First-principles data

Task: estimate the r²SCAN result for an isolated Br solute atom in MoYN2 in Pnma, #62.
Answer: heat of solution of Br on N's site 2.79 eV, heat of solution of Br on N's site at saturation 4.87 eV and change of volume by one atom of Br on N's site 16.0 Å³

Q: What does r²SCAN give for an isolated Br solute atom in W2N3 in Cm, #8?
A: The heat of solution of Br on N's site is 3.28 eV, the heat of solution of Br on N's site at saturation is 4.13 eV and the change of volume by one atom of Br on N's site is 8.8 Å³.